Computed values

Calculations on monoclinic Cu2ZrS3 (001) (C2/m) (19.2 Å slab) with r2SCAN+rVV10 yield a conduction band minimum below the vacuum level of 4.3 eV.
With HSE06 hybrid DFT, we obtain for monoclinic CsPdBr3 (010) (C2/m) (10.7 Å slab) a conduction band minimum below the vacuum level of 4.3 eV.